When the reaction [CHO2]* + Ru(EtCp)2 → EtCp* + [CHO2]Ru(EtCp) (Ru(EtCp)2 = bis(ethylcyclopentadienyl)ruthenium) at a full inhibitor layer of HCOOH (bound by HCOOH + NH2* → CHO2* + NH3; 4.3 per nm²), less one molecule per cell, on amorphous Si3N4 with 4.3 NH2 and 4.3 NH per nm² (1.16 nm² cell, gas at 10 Pa) is calculated with transition-state theory on rev-vdW-DF2//r2SCAN+rVV10 (remark: not checked against measurements; a higher saddle may lie on the way; crowded by its periodic images; from a constrained structure, not a true saddle; its edge-sharing tetrahedra may be unusually reactive; one patch of a glass that a learned potential made; the slab has a lower form; with estimated vibrations), the log10 of the rate constant of the reaction from the adsorbed state in s⁻¹ (250 °C) is -26.3.

When the reaction [C2H5O]* + MoOCl4 → Cl* + [C2H5O]MoOCl3 at a full inhibitor layer of ethanol (bound by EtOH + OH* → C2H5O* + H2O; 3.4 per nm²), less one molecule per cell, on a-SiO2 (4.1 OH/nm²) (supercell area 1.45 nm², p_gas = 10 Pa) is calculated with transition-state theory on HSE06-D3(BJ)//r2SCAN+rVV10 (remark: not checked against measurements; one patch of a glass that a learned potential made; the slab has a lower form; with estimated vibrations), the log10 of the rate constant of the reaction from the adsorbed state in s⁻¹ (400 °C) is 2.1.

We ran transition-state theory on optB88-vdW//r2SCAN+rVV10 on the reaction [C4H10N]* + HfCl4 → Cl* + [C4H10N]HfCl3 at a full inhibitor layer of butylamine (bound by BuNH2 + OH* → C4H10N* + H2O; 4.2 per nm²) on amorphous HfO2 with 6.7 OH per nm² (1.19 nm² cell, gas at 10 Pa) (remark: not checked against measurements; one patch of a glass that a learned potential made; with estimated vibrations) and found that its log10 of the rate constant of the reaction from the adsorbed state in s⁻¹ (250 °C) is 6.2.

When the reaction Ru(dmbd)(CO)3 → C9H9O3Ru* + H* (by C-H scission; Ru(dmbd)(CO)3 = tricarbonyl(2,3-dimethylbutadiene)ruthenium) at a full inhibitor layer of 3-hexyne (bound by hexyne → C6H9* + ½ H2; 3.2 per nm²) on clean Ru(0001) (supercell area 1.57 nm², p_gas = 10 Pa) is calculated with transition-state theory on optB88-vdW//r2SCAN+rVV10 (remark: not checked against measurements; the inhibitors move aside, over an unknown barrier; with estimated vibrations), the log10 of the rate constant of the reaction from the adsorbed state in s⁻¹ (250 °C) is -7.9.

When the reaction O-H* + AlMe2(OiPr) → O-AlMe2* + iPrOH (AlMe2(OiPr) = isopropoxodimethylaluminium) at a full inhibitor layer of aniline (bound by aniline + OH* → C6H6N* + H2O; 4.5 per nm²), less one molecule per cell, on a-Al2O3 (7.2 OH/nm²) (supercell area 1.11 nm², p_gas = 10 Pa) is calculated with transition-state theory on rev-vdW-DF2//r2SCAN+rVV10 (remark: not checked against measurements; an unconfirmed saddle; one patch of a glass that a learned potential made; the slab has a lower form; with estimated vibrations), the log10 of the rate constant of the reaction from the adsorbed state in s⁻¹ (250 °C) is 5.0.